Computed values

Task: estimate the HSE06 result for Pb1 Se2 (space group I4/mcm).
Answer: calculated maximum gap around the Fermi energy 0.306 eV and calculated occupied-unoccupied gap 0.306 eV

Q: What does HISS give for a (001) slab of O2 Sn1 (space group Pnma) (d_slab = 16.9 Å)?
A: The calculated min. direct gap is 4.239 eV.
Experimentally, bulk O2 Sn1 (P42/mnm) has a band gap of 3.5 eV (approximate).

Task: estimate the HSE06 result for a neutral Au vacancy in Ag1 Au1 Co1 Sn2 (space group P3m1) (supercell of 30 atoms).
Answer: electronic density of states near the Fermi level (within about 0.4 eV) 0.321 states/eV per atom, spin polarization near the Fermi level -13.35 % and maximum spin magnetic moment on a single atom 1.616 μB

Q: What does OFR2 give for Ru1 Sb2 Sr1 (space group P4/nmm) (remark: doubtful: it includes the strain energy of another functional's geometry)?
A: The ΔEf is -0.56 eV per atom.

Q: What does MS1 give for a neutral Au-on-La antisite defect in Au1 Ca1 La1 Sn1 (space group F-43m) (32 atoms per supercell, pure elements as reference) (remark: doubtful: it includes the strain energy of another functional's geometry)?
A: The formation enthalpy is 2.19 eV.

Q: What does MGGAC give for WMoRuNi (space group Pmm2)?
A: The electronic density of states near the Fermi level (within about 0.4 eV) is 0.944 states/eV per atom.

Q: What does HSE06 give for a Si dopant on a Ga site (next to 1 As and 3 Sb) in As3 Ga3 In1 Sb1 (space group P3m1) (substituted fraction x = 1/12) (remark: doubtful: it includes the strain energy of another functional's geometry)?
A: The ΔE_sub is 1.42 eV.

Q: What does BLYP give for a Ge dopant on a Nb site in ferroelectric LiNbO3 (space group R3c) (substituted fraction x = 1/8)?
A: The total spin moment ms of the cell is 0.999 μB and the maximum spin magnetic moment on a single atom is 0.206 μB.

Task: estimate the PBEsol result for As1 Hf1 Mo1 (space group P-62m).
Answer: cell volume per atom 16.5 Å^3/atom

Task: estimate the r²SCAN result for a neutral Si vacancy (site 1 of 5) in Ge1 Si11 (space group C222) (germanium-rich, 24 atoms/cell).
Answer: formation enthalpy 3.73 eV

Q: What does r2SCAN-L give for a neutral Ru-on-Sc antisite defect (next to 1 Ga, 7 Ru and 6 Sc) in Ga1 Ru3 Sc4 (space group R-3m) (32 atoms per supercell, pure elements as reference) (remark: doubtful: it includes the strain energy of another functional's geometry)?
A: The formation enthalpy is 2.08 eV.

Q: What does r²SCAN give for Bi substituting for S (site 2 of 6) in Mg3Cd4S6Se (space group Cm) (1 in 12)?
A: The ΔE_sub is 4.10 eV.

Q: What does PBEsol give for a neutral N interstitial defect in Cu1 In2 Pd5 (space group Pbam) (supercell of 32 atoms)?
A: The electronic density of states near the Fermi level (within about 0.4 eV) is 0.341 states/eV per atom.

Task: estimate the SCAN+rVV10 result for Co1 P2 U1 (space group P4/nmm).
Answer: electronic density of states near the Fermi level (within about 0.2 eV) 1.274 states/eV per atom, spin polarization near the Fermi level 83.49 % and maximum spin magnetic moment on a single atom 1.629 μB

Q: What does PBEsol+D3(BJ) give for ordered Sn0.5Si2.5N4 (space group Pm)?
A: The ΔEf is -1.12 eV per atom.

Q: What does PBEsol give for Y4IrAg3 (space group P4/mmm)?
A: The electronic density of states near the Fermi level (within about 0.2 eV) is 0.760 states/eV per atom.